When Cl5MnW (space group #3) is calculated with r2SCAN+U, the E_form is -1.24 eV/atom.
When monoclinic BaBiO3 (space group #12) is calculated with HSE06, the E_form is -1.78 eV/atom.
When Ba2BrP (space group #166) is calculated with r2SCAN+rVV10, the E_form is -1.85 eV/atom.
When O3Pd2 (space group #65) is calculated with PBE, the E_form is -0.41 eV/atom.
Experimentally, Al2O3(H2O)3 (gibbsite, P21/c) has a formation enthalpy of -2562.7 kJ/mol (298 K). We ran r2SCAN+U+rVV10 on Al(OH)3 (space group R3c) (no spin) and found that its E_form is -1.92 eV/atom.
We ran PBE on Hf6N2O9 (space group #1) and found that its E_form is -3.05 eV/atom.
We ran PBE0 on F5RbSi (space group #46) and found that its E_form is -3.29 eV/atom.
When Fe4O5 (space group #1) is calculated with r2SCAN+U, the E_form is -1.51 eV/atom.
When BrCuN (space group #164) is calculated with r2SCAN+D3, the E_form is -0.22 eV/atom.
When BeLiO4Ru (space group #62) is calculated with r2SCAN, the E_form is -1.85 eV/atom.
When PdSb2Sm (space group #129) is calculated with r2SCAN, the E_form is -0.92 eV/atom.
When Li2IrO4 (space group P2/c) is calculated with r2SCAN, the E_form is -1.34 eV/atom.
When Na2CaCl4 (space group Imma) is calculated with r2SCAN, the E_form is -2.35 eV/atom.
We ran r2SCAN+rVV10 on AgLiO2 (space group #11) and found that its E_form is -0.84 eV/atom.
When AgBr2Cs (space group #63) is calculated with r2SCAN, the E_form is -1.25 eV/atom.
When CsF6LuTl2 (space group #146) is calculated with r2SCAN, the E_form is -3.10 eV/atom.